DFT results

LiCaSb (Pnma); HSE06 with spin-orbit coupling; difference between the direct and fundamental band gaps (HSE06+SOC): 0.00 eV; decrease in the HSE06 bandgap on including SOC: 0.17 eV
KZnAs (P6₃/mmc); HSE06 with spin-orbit coupling; difference between the direct and fundamental band gaps (HSE06+SOC): 0.00 eV; decrease in the HSE06 bandgap on including SOC: 0.10 eV
SrCaPb (Pnma); HSE06 with spin-orbit coupling; difference between the direct and fundamental band gaps (HSE06+SOC): 0.00 eV; decrease in the HSE06 bandgap on including SOC: 0.22 eV
CaAl2Si2-type BaCd₂As₂; HSE06 with spin-orbit coupling; difference between the direct and fundamental band gaps (HSE06+SOC): 0.00 eV; decrease in the HSE06 bandgap on including SOC: 0.11 eV
kesterite Ag2ZnGeS4 (I-4); HSE06 with spin-orbit coupling; difference between the direct and fundamental band gaps (HSE06+SOC): 0.00 eV; decrease in the HSE06 bandgap on including SOC: 0.01 eV
Cs₂Te₃ (Cmc2₁); HSE06 with spin-orbit coupling; difference between the direct and fundamental band gaps (HSE06+SOC): 0.00 eV; decrease in the HSE06 bandgap on including SOC: 0.06 eV
LiPt2S3 (P63mc); HSE06 with spin-orbit coupling; difference between the direct and fundamental band gaps (HSE06+SOC): 0.10 eV; decrease in the HSE06 bandgap on including SOC: 0.09 eV
SbOI (Cmce); HSE06 with spin-orbit coupling; difference between the direct and fundamental band gaps (HSE06+SOC): 0.12 eV; decrease in the HSE06 bandgap on including SOC: 0.15 eV
InOI (Cmcm); HSE06 with spin-orbit coupling; difference between the direct and fundamental band gaps (HSE06+SOC): 0.16 eV; decrease in the HSE06 bandgap on including SOC: 0.07 eV
K₃P₁₁ (R32); HSE06 with spin-orbit coupling; difference between the direct and fundamental band gaps (HSE06+SOC): 0.09 eV; decrease in the HSE06 bandgap on including SOC: 0.00 eV
2H-LiNbS2 (P63/mmc); HSE06 with spin-orbit coupling; difference between the direct and fundamental band gaps (HSE06+SOC): 0.74 eV; decrease in the HSE06 bandgap on including SOC: 0.00 eV
Zr₂N₂ICl (R3m); HSE06 with spin-orbit coupling; difference between the direct and fundamental band gaps (HSE06+SOC): 1.19 eV; decrease in the HSE06 bandgap on including SOC: 0.41 eV
Cs₂RbAu₃P₂ (R3̄m); HSE06 with spin-orbit coupling; difference between the direct and fundamental band gaps (HSE06+SOC): 0.13 eV; decrease in the HSE06 bandgap on including SOC: 0.11 eV
HfSeS₂ (P2₁/m); HSE06 with spin-orbit coupling; difference between the direct and fundamental band gaps (HSE06+SOC): 0.05 eV; decrease in the HSE06 bandgap on including SOC: 0.04 eV
CdAlSbTe (R3m); HSE06 with spin-orbit coupling; difference between the direct and fundamental band gaps (HSE06+SOC): 0.00 eV; decrease in the HSE06 bandgap on including SOC: 0.26 eV
bromargyrite (silver monobromide); HSE06 with spin-orbit coupling; difference between the direct and fundamental band gaps (HSE06+SOC): 1.81 eV; decrease in the HSE06 bandgap on including SOC: 0.11 eV
Li₂AuAlP₂ (Ibam); HSE06 with spin-orbit coupling; difference between the direct and fundamental band gaps (HSE06+SOC): 0.22 eV; decrease in the HSE06 bandgap on including SOC: 0.00 eV
In3TaSe4 (I-43m); HSE06 with spin-orbit coupling; difference between the direct and fundamental band gaps (HSE06+SOC): 0.00 eV; decrease in the HSE06 bandgap on including SOC: 0.04 eV
α-tin(II) oxide; HSE06 with spin-orbit coupling; difference between the direct and fundamental band gaps (HSE06+SOC): 2.19 eV; decrease in the HSE06 bandgap on including SOC: 0.01 eV
NaSnTeI (Pmm2); HSE06 with spin-orbit coupling; difference between the direct and fundamental band gaps (HSE06+SOC): 0.00 eV; decrease in the HSE06 bandgap on including SOC: 0.22 eV
β-zirconium chloronitride; HSE06 with spin-orbit coupling; difference between the direct and fundamental band gaps (HSE06+SOC): 0.45 eV; decrease in the HSE06 bandgap on including SOC: 0.00 eV
BeAs₂ (I4₁22); HSE06 with spin-orbit coupling; difference between the direct and fundamental band gaps (HSE06+SOC): 0.03 eV; decrease in the HSE06 bandgap on including SOC: 0.01 eV
Cu₂CdSiSe₄ (Pmn2₁); HSE06 with spin-orbit coupling; difference between the direct and fundamental band gaps (HSE06+SOC): 0.00 eV; decrease in the HSE06 bandgap on including SOC: 0.05 eV
PbLa2S4 (P-4); HSE06 with spin-orbit coupling; difference between the direct and fundamental band gaps (HSE06+SOC): 0.26 eV; decrease in the HSE06 bandgap on including SOC: 0.34 eV